Calculated properties

Formula & Space group & Case & Method & Average nearest-neighbour interatomic distance [Å] & Vertical distance between the film's topmost and bottommost nuclei [Å] & Minimum interatomic distance [Å] \\
\hline
copper monoxide(1 0 0) & I4/m & 6.8 Å film & r²SCAN & 1.895 & 5.057 & 1.876 \\